We ran evGW0@r²SCAN on Cu2CdSiSTe2Se [Cm] (applied [100]–[010] shear of +3.6%) and found that its theoretical band gap is 0.98 eV.